Simulation summary

Formula	Case	Functional	Remark	Result
single N-for-O substitution in an amorphous oxide with cation composition In:Ga:Zn = 10:1:1	O site originally coordinated by three In atoms at 2.09, 2.15 and 2.18 Å	HSE06 (relaxed in HSE06)	a learned potential made the glass; not checked against measurements, and a related check on crystals missed; one site in one model	effective correlation energy U_eff 0.33 eV
O vacancy near the interface in Hf0.5Zr0.5O2/SiO2/Si(001)	3.7 Å into the amorphous Hf0.5Zr0.5O2 from interface 3, the second interface of SiO2 with Hf0.5Zr0.5O2, at a site bonded to 2 Hf + 1 Zr	TASK	one site in one model; not converged with the cell's size; a lower structure may be missing; the same calculation in HSE06 missed its lab check	effective electron correlation energy, U_eff, of the defect in charge state +1 -0.24 eV
single O2 molecule in an interstitial position in amorphous 2:1 In-Ga oxide	in the configuration beside a void that for defect charge 0 is triplet-state O2, one oxygen atom having a 2.46 Å bond to indium and the other no bond to a metal	HISS	a learned potential made the glass; not checked against measurements, and a related check on crystals missed; one site in one model	effective correlation energy U_eff 0.74 eV
O interstitial near the amorphous Al2O3/amorphous InGaZnO4 interface	2.3 Å into the amorphous Al2O3 from interface 1, bonded to 1 Al + 1 In + 1 O at charge +1, bonded to 2 Al + 1 In at charge -2	TASK	one site in one model; includes a wider rearrangement of the stack; the defect moves or rebonds away from this site; not converged with the cell's size; the same calculation in HSE06 missed its lab check	effective electron correlation energy, U_eff, of the defect in charge state 0 0.53 eV; effective electron correlation energy, U_eff, of the defect in charge state -1 0.11 eV
interstitial H near the interface of amorphous Hf0.5Zr0.5O2 on amorphous SiO2	4.5 Å into the amorphous Hf0.5Zr0.5O2 from interface 1, bonded to 1 O at charge +2, bonded to 1 Hf + 1 Zr at charge -2	TASK	one site in one model; the H stays a proton, with its electrons on the stack's own atoms; the same calculation in HSE06 missed its lab check	effective electron correlation energy, U_eff, of the defect in charge state +1 5.31 eV
oxygen vacancy near the a-Al2O3/a-In3GaZn2O8 interface	d = 2.8 Å from interface 2 into a-In3GaZn2O8, first shell 1 Ga / 1 In / 1 Zn	TASK	one site in one model; includes a wider rearrangement of the stack; not converged with the cell's size; a lower structure may be missing; the same calculation in HSE06 missed its lab check	effective electron correlation energy, U_eff, of the defect in charge state +1 -0.76 eV
a Si vacancy near the interface of HfO2 on Si(001)	3.1 Å into the Si from interface 1, the upper (001) face of Si against HfO2, at a site bonded to 4 Si	HSE	one site in one model; includes a wider rearrangement of the stack; the carrier is trapped on other atoms nearby; not converged with the cell's size; this method missed its lab check	effective electron correlation energy, U_eff, of the defect in charge state +1 0.07 eV
a Si dangling bond (backed by one Ge, one O and one Si) near the interface of HfO2/SiO2 on Si0.5Ge0.5(001) strained to Si	0.6 Å into the Si0.5Ge0.5 from interface 1, the upper (001) face of Si0.5Ge0.5 against SiO2	r²SCAN	one site in one model; the same calculation in HSE06 failed its lab check on Si and SiC	effective electron correlation energy, U_eff, of the defect in charge state 0 0.86 eV
interstitial H near the interface of HfO2/SiO2 on Si(110)	2.3 Å into the amorphous HfO2 from interface 3, the second interface of SiO2 with HfO2, bonded to 1 O at charge +1, bonded to 3 Hf at charge -1	r²SCAN	one site in one model; its depth differs with its charge; the same calculation in HSE06 missed its lab check	effective electron correlation energy, U_eff, of the defect in charge state 0 -3.21 eV
peroxide O-O dimer (self-trapped holes, defect charge +2) in amorphous In-Ga-O (1:1 In:Ga)	averaged over sites at the valence band maximum	HSE06 (relaxed in HSE06)	a learned potential made the glass; not checked against measurements, and a related check on crystals missed	effective correlation energy U_eff -0.52 eV
Si vacancy near the SiO2/4H-SiC interface, with SiO2 on both polar faces	in 4H-SiC, 6.4 Å from C-face SiO2/4H-SiC(000-1) interface 2, site coordinated by 4 C	HSE	one site in one model; this method missed its lab check	effective electron correlation energy, U_eff, of the defect in charge state -2 0.30 eV; effective electron correlation energy, U_eff, of the defect in charge state -3 0.47 eV
interstitial H atom near the interface of Al2O3 with Al0.25Ga0.75N(0001)	5.0 Å into the Al0.25Ga0.75N from interface 2, the N face, (000-1), of Al0.25Ga0.75N against Al2O3, bonded to 1 Ga + 1 N at charge +1, bonded to 1 Al + 2 Ga at charge -1	r²SCAN	one site in one model; the same calculation in HSE06 missed its lab check	effective electron correlation energy, U_eff, of the defect in charge state 0 -1.53 eV
an interstitial O2 molecule in amorphous In-Ga oxide (In:Ga = 1:2)	at a site beside a void where it rests at charge 0 as a triplet O2 molecule, with O bonded to Ga at 2.26 Å, and O bonded to no metal	HISS	a learned potential made the glass; not checked against measurements, and a related check on crystals missed; one site in one model	effective correlation energy U_eff 0.86 eV
O_i in a-In-Ga-Zn-O (In:Ga:Zn = 1:2:1)	site with a peroxo group for q = 0, binding Ga (1.89 Å) and Zn (2.09 Å) through one O, Zn (2.03 Å) and In (2.16 Å) through the other	DD-PBE0	a learned potential made the glass; not checked against measurements, and a related check on crystals missed; a single hole may be bound too weakly; one site in one model; a lower form of another sort isn't counted	effective correlation energy U_eff -1.72 eV
vacant N site near the interface of Si3N4 on both polar faces of Al0.25Ga0.75N	interface 2, Al0.25Ga0.75N (000-1) (N face)/amorphous Si3N4, d = 2.3 Å into the Si3N4, site bonded to 3 Si atoms	HISS	one site in one model; the defect moves or rebonds away from this site; not converged with the cell's size; the same calculation in HSE06 missed its lab check	effective electron correlation energy, U_eff, of the defect in charge state -2 -1.60 eV
an O vacancy near the interface of amorphous SiO2 on amorphous InGaZnO4 (model 2)	0.5 Å into the amorphous SiO2 from interface 2, at a site bonded to 1 Si + 2 Zn	HISS	one site in one model; includes a wider rearrangement of the stack; not converged with the cell's size; the same calculation in HSE06 missed its lab check	effective electron correlation energy, U_eff, of the defect in charge state +1 -0.68 eV
O_i defect in amorphous In-Ga oxide, cation ratio In:Ga = 1:5	where at net charge 0 the defect is a peroxide dumbbell, its two O ends bound to Ga at 1.91/2.07 Å and 1.98/2.29 Å respectively	r²SCAN	a learned potential made the glass; not checked against measurements, and a related check on crystals missed; a single hole may be bound too weakly; one site in one model	effective correlation energy U_eff -0.31 eV
H interstitial near the amorphous HfO2/amorphous In2O3 interface	6.8 Å from interface 2 in a-In2O3, bonded to 1 O for q = +1 and to 2 In for q = -1	HSE	one site in one model; not converged with the cell's size; its depth differs with its charge; this method missed its lab check	effective electron correlation energy, U_eff, of the defect in charge state 0 -4.18 eV
O_i defect in amorphous In-Zn oxide, cation ratio In:Zn = 2:1	at a site where it rests at charge 0 as a peroxide ion, with O bonded to In at 2.18 Å, In at 2.28 Å, In at 2.38 Å, In at 2.59 Å, and O bonded to In at 2.23 Å, In at 2.33 Å, In at 2.49 Å	DD-PBE0	a learned potential made the glass; not checked against measurements, and a related check on crystals missed; a single hole may be bound too weakly; one site in one model; a lower form of another sort isn't counted	effective correlation energy U_eff -0.79 eV
an interstitial O2 molecule in amorphous In2O3	at a site beside a void where it rests at charge 0 as a triplet O2 molecule, with O bonded to no metal, and O bonded to no metal	HISS	a learned potential made the glass; not checked against measurements, and a related check on crystals missed; one site in one model	effective correlation energy U_eff 0.58 eV
H interstitial near the amorphous Al2O3/amorphous InGa3Zn2O8 interface	2.4 Å from interface 2 in a-Al2O3, bonded to 1 O for q = +1 and to 2 Al for q = -1	TASK	one site in one model; the same calculation in HSE06 missed its lab check	effective electron correlation energy, U_eff, of the defect in charge state 0 -3.63 eV
single O2 molecule in an interstitial position in amorphous 1:3 In-Zn oxide	averaged over sites neighbouring voids	r²SCAN	a learned potential made the glass; not checked against measurements, and a related check on crystals missed	effective correlation energy U_eff 0.35 eV
(O2)_i in amorphous In–Ga–Zn–O (In:Ga:Zn = 1:3:2)	site bordering a void, geometry at charge 0: spin-triplet O2, both O atoms without metal bonds	r²SCAN	a learned potential made the glass; not checked against measurements, and a related check on crystals missed; one site in one model	effective correlation energy U_eff -0.25 eV
single N-for-O substitution in an amorphous oxide with cation composition In:Ga:Zn = 1:1:2	O site originally coordinated by Ga (1.90 Å), two Zn (2.08 and 2.25 Å) and In (2.09 Å)	DD-PBE0	a learned potential made the glass; not checked against measurements, and a related check on crystals missed; a single hole may be bound too weakly; one site in one model	effective correlation energy U_eff -0.13 eV